Calculated properties

With DD-PBE0 on HSE06 geometries, we obtain for a pair made of a niobium substitutional on zirconium and a chlorine substitutional on oxygen in monoclinic zirconia (P2₁/c) (charge 0, spin 1, on the O site with 3 Zr at a mean 2.09 Å, about C1 symmetry, nucleus: Zr with 6 O at 2.04 to 2.26 Å and 1 Cl at 2.62 Å, 3.6 Å from the atom with the most spin) (remark: not checked against measurements) a quadrupole coupling eQVzz/h of ⁹¹Zr of -38.0 MHz. With r²SCAN on HSE06 geometries, we obtain for a pair made of a hydrogen interstitial defect and a scandium substitutional on hafnium in ordered Hf₀.₅Zr₀.₅O₂ (Pc) (polar orthorhombic phase, Hf and Zr in alternate (001) planes, charge +1, spin 1/2, about C1 symmetry, nucleus: Zr with 7 O at 2.02 to 2.28 Å, 2.28 Å from the atom with the most spin) a quadrupole coupling eQVzz/h of ⁹¹Zr of -33.4 MHz and a net spin on the atom (in its Voronoi cell) of -0.009 electrons.